First-principles data

Sn<sub>3</sub>Zn<sub>6</sub>Sc<sub>2</sub> [No. 189] by DFT-r2SCAN => Drude plasma energy ħΩ_p 2.62 eV, root-mean-square Fermi velocity 4.90 ×10⁵ m/s, ρλ 35.9 ×10⁻¹⁶ Ω m², minimum plasma frequency 2.56 eV, largest principal value of ω<sub>p</sub> 2.75 eV, figure of merit ρλ along the optimal transport axis 32.2 ×10⁻¹⁶ Ω m²